crystal	case	theory	remark	result
a shorted capacitor of tetragonal (P4mm) PbTiO3 (001) between Ir(001) electrodes	17 cation planes thick, ending in TiO2, fcc Ir strained to fit the film, abrupt single-domain model	TASK on r2SCAN+rVV10 geometries	the same calculation in r2SCAN+rVV10 missed its lab check; carriers spilled into the film in r2SCAN+rVV10, so barriers and fields reflect a pinned band edge, not the interface; includes any change in the interface's bonding	Φn(P away from electrode) − Φn(P toward electrode) 1.07 eV
Si(100)-(2×1), with one H on each dimer atom	etch step (*Si)2(*SiH)SiH + HCl(g) → (*Si)2(*SiH)SiCl + H2(g) (HCl replacing H), 1.18 nm² cell	RPBE//r2SCAN+rVV10	r2SCAN+rVV10 missed its lab check on barriers	intrinsic barrier from the adsorbed state 1.41 eV; ETS relative to the separated reactants 1.55 eV; reverse activation energy from the adsorbed products 2.18 eV; effective barrier including desorption, defined as the largest rise from any state to a later state 1.55 eV
bare (001) face of TiSi₂ in the C54 structure (Strukturbericht notation)	reaction HfCl4 → HfCl3* + Cl* at a full inhibitor layer of butanethiol (bound by BuSH → C4H9S* + H*; 5.1 per nm²), surface cell area 1.57 nm²	r2SCAN+rVV10	not checked against measurements; other bonds change too; the inhibitors move aside, over an unknown barrier; the slab has a lower form	ΔE_rxn (separated reactants → adsorbed products) 1.06 eV
Σ51 (551)[1-10] symmetric tilt grain boundary in fluorite CoSi2	-	DFT-PBEsol	not checked against measurements; may include another fault beside the boundary; a lower structure may exist; may depend on the cell's size	grain boundary energy 0.946 J m⁻²
Si at the Σ9 symmetric tilt GB in fcc Ir with boundary plane (221) and tilt axis [1-10]	interstitial site, solute coverage 1.13 atoms/nm²	PBEsol + Landauer transport	the same calculation in r2SCAN missed its lab check on pure metals' clean boundaries; may not be converged	segregation-induced change in GB specific resistance 0.039 fΩ m²; AR 0.649 fΩ m²; average electron reflection coefficient 56.2 %; area-normalised Landauer conductance, G/A 0.8657 ×10¹⁵ S/m²
wurtzite Al₀.₇₅Sc₀.₂₅N co-doped with Ca (2.08% of cation sites) and Hf (2.08% of cation sites)	unstressed, disorder represented by a single Al₃₄Sc₁₂HfCaN₄₈ quasirandom cell	DFT-PBEsol	not checked against measurements	lattice constant a 3.249 Å; c-axis lattice constant 5.010 Å
gaseous SiEtF	name: ethylfluorosilicon	r2SCAN-D4//ωB97X-D3(BJ)	not checked against measurements	vertical ionization energy 8.56 eV; adiabatic ionisation energy 8.24 eV; vertical electron affinity 0.52 eV; vertical detachment energy (VDE) of the anion 0.79 eV
Mg(NH₂)⁺ formation from gas-phase MgH(NH₂) (e⁻ + MgH(NH₂) → Mg(NH₂)⁺ + H + 2e⁻)	-	B2GP-PLYP-D3(BJ)//ωB97X-D3(BJ)	not checked against measurements	thermochemical threshold Eth(0 K) 10.00 eV